monoclinic HfO2 [P21/c], S on O's site next to Sr on Hf's site, charge +1, spin 1/2, on the O site with 3 Hf at a mean 2.08 Å, about C1 symmetry, nucleus: S with 2 O at 1.66 to 2.03 Å, 3 Hf at 2.49 to 3.31 Å and 1 Sr at 2.74 Å, part of the defect and with the most spin | HSE06 (remark: this charge is never the stable one) | quadrupole coupling eQVzz/h of ³³S -49.1 MHz | field-gradient asymmetry η 0.89 | net spin on the atom (in its Voronoi cell) 0.485 electrons | net s spin on the atom (in its PAW sphere) 0.045 electrons | net p spin on the atom (in its PAW sphere) 0.294 electrons | net d spin on the atom (in its PAW sphere) 0.012 electrons
the reaction Rh(hfac)(CO)2(g) + 9/4 N2H4(g) → Rh(s) + CO2(g) + 4 HCN(g) + 2 CO(g) + 1/4 N2(g) + 6 HF(g), hfac: hexafluoroacetylacetonate | RPBE//rev-vdW-DF2 (remark: this method missed its lab check, putting depositions too far uphill) | electronic reaction energy 0.60 eV | reaction free energy with each gas at 1 bar (200 °C) -7.51 eV | reaction free energy with each gas at 1 bar (300 °C) -9.01 eV | reaction free energy with each gas at 1 bar (400 °C) -10.52 eV
wurtzite AlN, defect pair of Ca substituting for Al and the N vacancy (Ca_Al–V_N), total magnetic moment 1 μB for q = -1 and 0 μB for q = -2 | HSE06 (remark: such barriers missed their lab check, and real ones can be far lower) | classical capture barrier from the configuration-coordinate curves (electron capture at charge -1) 0.04 eV | Marcus capture barrier (electron capture at charge -1) 0.04 eV
a-SiO2 terminated by OSi(CH3)3 (2.1 nm⁻²) and OH (2.1 nm⁻²), C atom (in C11H20O2; bonded to 4 C; one of 2 alike) of reacted 2,2,6,6-tetramethyl-3,5-heptanedione (enol) (turned into C12H23O2 (with CH3 from the slab, on Si)), coverage = 0.69/nm2 | PBEsol ΔSCF on r2SCAN+rVV10 geometries (remark: its lab check passed, but had no case like this; one small patch, and a learned potential made the glass; the surface is metastable, as it has a lower form; other products may be lower) | core-level C 1s binding energy (from the vacuum level of the adsorbate-free surface, calibrated to one measured line) 289.64 eV
gaseous Cr(C6H6)(CO)2⁺, cation of: (benzene)dicarbonylchromium | ωB97M-V//ωB97X-D3(BJ) | ground-state spin multiplicity 4
amorphous Ga-Zn oxide (Ga:Zn = 5:1), O atom (neighbours Ga at 1.85 Å (which has 4 O), Ga at 1.85 Å (4 O), Ga at 1.89 Å (5 O)), defect-free, quenched sample 8, 1 eV broadening, energy scale calibrated to ZnO's measured peak | r2SCAN with a full core hole (remark: not checked against measurements; a learned potential made the glass) | peak cross-section of the O K-edge absorption (1st of 3 peaks) 1.33 Mb | peak cross-section of the O K-edge absorption (2nd of 3 peaks) 1.03 Mb | peak cross-section of the O K-edge absorption (3rd of 3 peaks) 0.48 Mb
interstitial H near Si3N4-covered polar faces of GaN, GaN side of interface 2, 4.9 Å in, N face (000-1) against Si3N4, bonds to 1 N when q = +1, to 3 Ga when q = -1 | TASK (remark: one site in one model; a metastable level in HSE06; the same calculation in HSE06 missed its lab check) | transition level above valence band of GaN (0/-1) 1.46 eV
a-HfOF2, reaction Hf* + 4 F* + 3 SiH4(g) → Hf vacancy + HfH3F(g) + 3 SiH3F(g) at a top Hf atom (originally bonded to 6 F), 1.39 nm² slab cell | HSE06-D3(BJ)//r2SCAN+rVV10 (remark: r2SCAN+rVV10 missed its lab check on which materials etch; one site of one small amorphous model) | overall reaction energy per atom removed 5.94 eV
hexagonal GaN, Ru substituting for Ga (Ru_Ga), charge 0, spin 1/2, about Cs symmetry, nucleus: Ru with 4 N at 2.00 to 2.04 Å, part of the defect and with the most spin | HSE06 (remark: not checked against measurements) | quadrupole coupling eQVzz/h of ¹⁰¹Ru -166 MHz | field-gradient asymmetry η 0.71
diamond cubic Si [Fd-3m], defect pair of Ge on a lattice site and interstitial Cl (Ge_Si–Cl_i), total magnetic moment 0 μB for q = +1 and 1 μB for q = 0 | r²SCAN (remark: the pair isn't bound at some charges; depends on the cell's size) | mass-weighted displacement ΔQ between the charge states (+1/0) 0.50 amu^½ Å | largest displacement of an atom between the charge states (+1/0) 0.05 Å
atomic H on Cp-precovered Ir(211) (2.2 Cp/nm²), slab cell with a surface area of 1.82 nm² | rev-vdW-DF2 (remark: this method missed its lab check on clean surfaces) | formation energy (against H2(g)) -0.58 eV
TiN [Fm-3m], Sn migration by the vacancy mechanism, on N's site, paired with a vacancy of N | PBEsol on r2SCAN geometries (remark: the same calculation in r2SCAN missed its lab check) | activation energy of diffusion at a fixed vacancy concentration 2.85 eV
4H-CSi, defect pair of B substituting for Si and Mg substituting for Si (B_Si–Mg_Si), most favourable atomic arrangement for each defect charge | HSE06 (remark: the spin is unsure; not checked against measurements) | transition level above valence band (0/-1) 0.67 eV | pressure coefficient of the transition level's height above the valence band (0/-1) 1 meV/GPa | pressure coefficient of the transition level's depth below the conduction band (0/-1) 1 meV/GPa
parallel bilayer of CdI2-type ZnCl2 on GaS in AbbA AbC stacking, stacking sequence read from the bottom up, capital letters denote anions, lattice-matched by strain | optB86b-vdW (remark: not checked against measurements) | energy relative to AbbA BcA stacking 55.26 meV per unit cell | interlayer spacing between the facing atomic planes 3.657 Å | electrostatic potential step (vacuum above minus below) 37.3 mV
intermediate in the aqueous cleavage of the Ge-Ge bond of Ge(GeH3)(OH)2-GeH3 (a cluster model of germanium) by HF2⁻ with NH4⁺, 3 further explicit waters, etchant at 1 mol/L, its parts already together, direct path with no adduct; at this point: with the bond broken and a new group on the center | ωB97M-V/SMD//B3LYP-D4 | intrinsic atomic orbital charge on the leaving Ge -0.40 e
(Al, Ta):ZrO2, antipolar orthorhombic Pbca, Al/(all cations) = 6.25%, Ta/(all cations) = 6.25%, -2% biaxial strain relative to the polar phase's (001) plane, lowest-energy orientation for this phase, one Zr28Al2Ta2O64 SQS cell | HSE06 on r2SCAN+rVV10 geometries (remark: not checked against measurements) | highest filled level relative to the polar Pca21 film's (aligned at the anions) -0.05 eV | lowest empty level relative to the polar Pca21 film's (aligned at the anions) -0.21 eV
θ_O = 0.5 ML on Mo(110), threefold hollow sites, (2×1), band of the in-plane vibration of H bonded to three Mo (mixed with the up-and-down vibration of H bonded to three Mo; the higher in wavenumber of 2 such; 2 modes per cell) at the reacting site after the step H2 → H* + H* (H2 dissociates at a bond to H), 1.1 nm² per periodic cell | r2SCAN+rVV10 (remark: such values missed their lab check in r2SCAN+rVV10; the product may have lower forms) | harmonic wavenumber of the band's lowest mode 826 cm-1 | harmonic wavenumber of the band's highest mode 858 cm-1
reaction Ni(CH2CHCH2)(Cp)* → Ni(Cp)* + CH2CHCH2* on Al/Ni-terminated NiAl(110) precovered with 12.8 Al per nm², slab cell with a surface area of 0.94 nm² | harmonic transition-state theory on r2SCAN+rVV10//rev-vdW-DF2 (remark: the same calculation in rev-vdW-DF2 missed its lab check on clean surfaces' barriers; the surface itself rearranges; the barrier may be far too high, as the path may not begin at the reactant's lowest pose; may be too fast, as any rise to the separated fragments isn't counted) | log10 of the forward rate constant in s⁻¹ (200 °C) -5.5 | log10 of the forward rate constant in s⁻¹ (300 °C) -2.2 | log10 of the forward rate constant in s⁻¹ (400 °C) 0.1
anatase TiO2 [I41/amd], Ni on Ti's site | r²SCAN | Bader charge of the Ni atom (defect charge +4) 1.60 e
model 2 of an O vacancy with added 2 H near the a-SiO2/a-InGaZnO4 interface, distance from interface 1 into the amorphous InGaZnO4: 1.2 Å | r²SCAN (remark: one site in one model; the defect moves or rebonds away from this site; an unsure charge correction; a lower structure may be missing; the passivant doesn't stay bonded at the defect; not checked against measurements) | passivation reaction energy (negative if exothermic) exchanging atoms with H2 molecules (Fermi level at mid-gap of amorphous InGaZnO4) -2.24 eV
amorphous In-Zn oxide (In:Zn = 1:5), Zn atom (bonded to 6 O; to 5 O without the defect; 2.76 Å from the defect) at interstitial H (charge -1; as a hydroxyl; nearest metals Zn at 2.4 Å, Zn at 2.5 Å, Zn at 2.7 Å, Zn at 2.8 Å and Zn at 2.8 Å) | r²SCAN (remark: not checked against measurements; a learned potential made the glass; it may ionize in a larger cell; metals trap two of the electrons, and in HSE06 such forms are almost never as stable as charge +1; without the cell's charged background, about 0.2 eV higher per unit of positive charge; with the core hole its sign may differ) | initial-state Zn 1s binding-energy shift (relative to its element's mean in the defect-free film) -0.23 eV | initial-state Zn 1s binding-energy shift (relative to the same atom without the defect) -0.13 eV
uncovered (100) face of Si0.5Ge0.5, reconstructed into asymmetric dimers with primitive (2×2) periodicity, C atom (bonded to 3 H and Si; one of 2 alike) of intact adsorbed SiMe2(NMe2)2, coverage = 0.82/nm2 | HSE06 ΔSCF on r2SCAN+rVV10 geometries (remark: not checked against measurements; one random arrangement of the alloy; at best metastable, as a reacted form is lower) | core-level C 1s binding-energy shift (relative to C bonded to 3 H and Si in gaseous SiMe2(NMe2)2) -0.13 eV
NNb [Fm-3m], stretched along [111] with all other stress components relaxed to a constant 4 GPa hydrostatic pressure, stress and strain in excess of their hydrostatic values | GGA-PBEsol (remark: in r2SCAN the structure is unstable, or nearly so, even before it's strained) | true tensile stress (at 1% tensile strain) 1.96 GPa | true tensile stress (at 2.5% tensile strain) 5.15 GPa | true tensile stress (at 5% tensile strain) 11.0 GPa | true tensile stress (at 7.5% tensile strain) 16.0 GPa | true tensile stress (at 10% tensile strain) 20.1 GPa | true tensile stress (at 11.2% tensile strain) 20.9 GPa
reaction Ru(C2H5)Cp(CO)2* → Ru(C2H4)Cp(CO)2* + H* on Ru(10-15) precovered with 8.9 O per nm², slab cell with a surface area of 1.69 nm² | optB88-vdW//rev-vdW-DF2 (remark: the same calculation in rev-vdW-DF2 missed its lab check on clean surfaces' barriers; the layer has a lower arrangement that the search missed; the layer rearranges into a higher form than its reference, and a lower one may exist; the search may have missed a lower arrangement of the layer; further bonds break past the saddle) | energy of the transition state relative to the gas-phase reactant -0.53 eV
diffusion of the pair of substitutional Cu and a vacancy on Al sites along the Σ5 (310)[001] symmetric tilt grain boundary in CsCl-type IrAl | RPBE (remark: not checked against measurements) | migration barrier (along [001]) 1.19 eV | migration barrier (along [1-30]) 4.07 eV | migration barrier in the easiest direction minus the bulk's -1.11 eV | migration barrier in the easiest direction minus the bulk's, plus the segregation energy -0.62 eV
pristine In0.5Ga0.5As (110) facet, F atom (in F3S, which has no bond to the surface; bonded to S; F-S 1.57 Å; one of 2 alike) of reacted SF6 (split into F3S (with no bond to the surface), F (on In), F (on As) and F (on Ga)), coverage = 0.69/nm2 | r2SCAN ΔSCF on r2SCAN+rVV10 geometries (remark: not checked against measurements; the alloy is an ordered stand-in; other products may be lower; less sure, as electrons probably drifted into a level that the hole pulls down; a charge-transfer final state, so the main line may lie higher) | core-level F 1s binding-energy shift (relative to F bonded to S in gaseous SF6) -1.95 eV | final-state (screening) part of the F 1s shift (relative to F bonded to S in gaseous SF6) -2.56 eV
Al3Ir [P63/mmc], free-standing 0.43 nm diameter [2-1-10] nanowire, 4 atoms per unit cell, composition Al3Ir | r²SCAN (remark: magnetic here, unlike the bulk, perhaps spuriously) | mean change in bond length on relaxing from the ideal cut -3.8 % | largest distance between nuclei across the wire 2.6 Å
SrTiO3 (amorphous), reaction Sr-O + NH3 → Sr-NH2 + H-O of one molecule with one Sr-O bond, at one 2.54 Å bond chosen for a low-lying TS, where the attacked Sr has 6 O neighbors and the leaving O has 1 Ti and 3 Sr, at 98°, 109° and 133° to the bond | transition-state theory on r2SCAN+rVV10 (remark: not checked against measurements; a learned potential made the glass; other bonds change too; the attacked bond doesn't fully break; no tunnelling or back reaction) | log10 of the prefactor in s⁻¹ (including the zero-point term, 25 °C) 15.1 | log10 of the prefactor in s⁻¹ (including the zero-point term, 400 °C) 13.9 | log10 of the prefactor in s⁻¹ (including the zero-point term, 900 °C) 13.5
reaction ScCp2Cl* → ScCpCl* + (Cp)* on Al/Sc-terminated Al3Sc(111) precovered with 3.4 CH3CH(CH2)CH3 per nm², slab cell with a surface area of 2.03 nm² | RPBE//rev-vdW-DF2 (remark: DFT didn't follow the whole path) | energy of the transition state relative to the gas-phase reactant 5.79 eV
GaAs (110) slab with every top Ga bonded to one OH and every top As to one H, etch step *AsH + HBr(g) → Br (on 1 Ga) + *AsH-H (HBr splitting its H-Br bond), 1.35 nm² slab cell | r2SCAN+rVV10 (remark: the saddle may be that of another motion; the surface is metastable, as it has a lower form) | Bader charge of the reacting Ga atom at the transition state 0.73 e | Bader charge of the reacting As atom at the transition state -0.21 e | Bader charge of the reacting Br atom at the transition state -0.10 e | Bader charge of the reacting H atom at the transition state 0.10 e
gas-phase conversion of MoOCl3F to MoOCl2F2 via protonolysis by HF with release of HCl | transition-state theory with Eckart tunneling on ωB97M-V//ωB97X-D3(BJ) (remark: this method missed its lab check on rates) | log10 of the reaction probability per collision (100 °C, high-pressure limit) -7.7 | log10 of the reaction probability per collision (200 °C, high-pressure limit) -7.0 | log10 of the reaction probability per collision (300 °C, high-pressure limit) -6.5 | log10 of the reaction probability per collision (400 °C, high-pressure limit) -6.2
Ga2O3 (amorphous), one Kr atom, deepest energy well in a single cell, centered 2.38 Å from the closest atom of the undisturbed matrix, with a closest contact of 2.68 Å between Kr and O | r2SCAN on r2SCAN+rVV10 geometries (remark: not checked against measurements; a learned potential made the glass) | solution energy (from the free gas, negative if bound) 1.61 eV